DFT results

substitutional Zr at a lattice site 0.7 Å below the stepped Rh(211) surface | RPBE on rescaled rev-vdW-DF2 geometries (remark: the same calculation in rev-vdW-DF2 missed its lab check on pure metals) | energy to replace one rhodium atom with zirconium using the elemental solids as reservoirs -2.58 eV | ΔE_seg (this site minus the equivalent site at 4.5 Å depth) -0.65 eV
a shorted capacitor of polar (Pca21) Hf0.5Zr0.5O2 (001) between Ti-ended TiN(111) electrodes, 8 cation planes thick, ordered alloy, rock-salt TiN strained to fit the film, abrupt single-domain model, polarization counted from cubic fluorite, polarized from bottom to top, with one O vacancy between cation planes 2 and 3 from the bottom, on a site that is threefold in the bulk, one per 79 Å², neutral cell, planes counted from the interface that the polarization points away from | r2SCAN+rVV10 (remark: not checked against measurements; the film became distorted at an interface) | local band energy relative to EF in cation plane 1, with the defect minus without 0.00 eV | local band energy relative to EF in cation plane 2, with the defect minus without 0.03 eV | local band energy relative to EF in cation plane 3, with the defect minus without 0.09 eV | local band energy relative to EF in cation plane 4, with the defect minus without 0.06 eV | local band energy relative to EF in cation plane 5, with the defect minus without 0.03 eV | local band energy relative to EF in cation plane 6, with the defect minus without 0.01 eV
ordered Hf0.5Zr0.5O2 (space group Pc, No. 7), La–Ti defect pair (La(Zr)–Ti(Hf)), polar orthorhombic phase, Hf and Zr in alternate (001) planes, charge -2, spin 1/2, about C1 symmetry, nucleus: O with 1 Ti at 1.92 Å, 1 Hf at 2.03 Å and 1 La at 2.40 Å, 1.92 Å from the atom with the most spin | HSE06 | ¹⁷O HFC principal value Aii (lowest in magnitude) 2.42 MHz | principal component of A(¹⁷O) with the second-largest magnitude 5.32 MHz | principal component of A(¹⁷O) with the largest absolute value 6.90 MHz | core correction A1c to the ¹⁷O Fermi-contact hyperfine coupling -1.50 MHz
CdTe, F replacing Te (F(Te)), atoms exchanged with reservoirs of the pure elements | HSE06 (remark: not checked against measurements) | formation energy with the Fermi level at midgap -1.44 eV | lowest-formation-energy charge state at midgap 1 e | defect formation energy at the valence band maximum (q = +1) -2.23 eV | defect formation energy at the valence band maximum (q = -1) 0.51 eV
Al(CH3CH(CH2)CH3)2Cl adsorbed on the Al-terminated Ni2Al3(10-11) surface | RPBE//rev-vdW-DF2 (remark: the same calculation in rev-vdW-DF2 missed its lab check) | binding energy to the surface (negative if bound) -0.48 eV | E_f (vs. Al(s), CH4(g), HCl(g), H2(g)) 4.76 eV
O_i near the SiO2/Si3N4 interface, 1.5 Å from interface 2 in a-Si3N4, bonded to 3 Si for q = +2 and to 2 Si for q = -2 | HSE06 (remark: one site in one model; the defect moves or rebonds away from this site; its depth differs with its charge) | net spin moment, q = -2 0.00 μ_B | shortest interatomic distance from the O atom to a bonded neighbour, Si, charge state -2 1.590 Å | atomic charge of O in the intrinsic atomic orbital basis, charge state -2 -0.91 e
net deposition reaction 5 Mo(CO)6(gas) + 3 SiCl4(gas) + 6 H2(gas) = Mo5Si3(solid) + 30 CO(gas) + 12 HCl(gas) | RPBE//rev-vdW-DF2 (remark: this method missed its lab check, putting depositions too far uphill) | ZPE-uncorrected reaction energy (electronic energies only) 27.90 eV | thermodynamic driving force as ΔG of reaction at 200 °C, each gas at 1 bar 6.76 eV | thermodynamic driving force as ΔG of reaction at 300 °C, each gas at 1 bar 2.69 eV | thermodynamic driving force as ΔG of reaction at 400 °C, each gas at 1 bar -1.32 eV
5-layer WSe2 in AbA BcB CaC BcB CbC stacking, stacking listed bottom to top, anions in uppercase | optB86b-vdW (remark: not checked against measurements; sensitive to the choice of valence shells) | per-interface interlayer cohesive energy 24.98 meV Å⁻²
adsorbed TaCl5 on the aluminum-terminated (110) surface of Al3Ta already bearing 5.0 C2H5 per square nanometer, cell cross-section 1.4 nm^2 | optB88-vdW//rev-vdW-DF2 (remark: the same calculation in rev-vdW-DF2 missed its lab check on clean surfaces) | binding energy to the surface (negative if bound) -0.59 eV
adsorbate-free Pt(111), surface Pt atom (bonded to 9 Pt, and to C and W of the adsorbate; 0.1 Å above the adsorbate-free surface's top heavy atom) beside the adsorbed product of the step W(CO)6 → W(CO)5* + CO*, areal coverage of 0.94 per square nanometer | r2SCAN on r2SCAN+rVV10 geometries (remark: the program warned about the relaxation's electronic state; the product may have lower forms) | atoms-in-molecules (AIM) charge on Pt in the ground state -0.11 e | Bader charge on Pt in the core-hole state, including the charge of the hole -0.05 e
NV (space group P-6m2, No. 187), Mg replacing vanadium (Mg(V)) | r2SCAN (remark: not checked against measurements; a structure wasn't relaxed in its final electronic state) | heat of solution of magnesium (references: bulk Mg and bulk V) 3.01 eV
amorphous In-Ga-Zn oxide (In:Ga:Zn = 5:1:6), Zn atom (bonded to 4 O and 1 H; to 4 O without the defect; 2.07 Å from the defect) at an O vacancy holding one H (charge -1; as H on metal; the missing O was bonded to 4 Zn; nearest metals Zn at 1.8 Å, Zn at 1.9 Å, Zn at 2.1 Å, Zn at 2.1 Å and Ga at 3.5 Å) | HSE06 on r2SCAN geometries (remark: such values missed their lab check; a learned potential made the glass; it may ionize in a larger cell; metals trap two of the electrons, and in HSE06 such forms are almost never as stable as charge +1) | QCC C_Q for Zn-67 22.3 MHz
the reaction Al(C2H5)3* → Al(C2H5)2* + C2H5* on Al/Ir-terminated IrAl(110) precovered with 2.9 PF3 per nm², 1.02 nm² cell | RPBE//rev-vdW-DF2 (remark: a bond is so stretched that an adsorbate may be little more than its pieces; an adsorbed state may be short-lived; it may split as it lands; the barrier may be far too high, as the path may not begin at the reactant's lowest pose; the saddle has no imaginary mode on a rigid slab; the reactant is unbound in this method, so this means little) | energy barrier for the surface reaction from the adsorbed initial state 0.46 eV
corundum (Al2O3), W interstitial defect (W(i)), spin-polarized, total moment 2 μB at charge state +2 and 1 μB at charge state +1 | DD-r2SCAN (remark: such values missed their lab check) | vertical luminescence energy for conduction-band electron capture, initial defect charge +2 2.32 eV | vertical photoionization energy for electron emission from charge state +1 4.63 eV | Eem for hole capture at q = +1 (vertical, if radiative) 5.52 eV | vertical optical transition energy for hole ionization at q = +2 7.83 eV
GeO2-on-germanium system with (001) substrate orientation, O atom (bonded to 1 H at 1.00 Å and 2 Ge at 1.81 to 2.06 Å; bonded to the added H; 1.9 Å into the amorphous GeO2 from the interface) at interstitial H (charge -1; 1.0 Å into the amorphous GeO2 from the interface) in a stack | HSE06 ΔSCF (remark: atoms' shifts narrowly missed their lab check; one small model of the interface; includes a wider rearrangement of the stack; atoms move off their sites; the H stays a proton, with its electrons on the stack's own atoms) | O 1s chemical shift from the average binding energy in the bulk-like region of the amorphous GeO2 in the absence of the defect -0.18 eV
C (space group Fd-3m, No. 227), Fe interstitial defect (Fe(i)), q = +2, defect density 1×10²⁰ cm⁻³, RTA at 300 K, without phonon-carrier scattering | HSE06 (partly with r2SCAN force constants) + T-matrix and Boltzmann transport (remark: the same calculation in r2SCAN missed its lab check on dopants that give free carriers; from a small supercell, whose images affect the defect strongly) | frequency at which the cumulative κL reaches 50% of its total 8.4 THz | phonon mean-free-path threshold below which 50% of heat conduction occurs 98 nm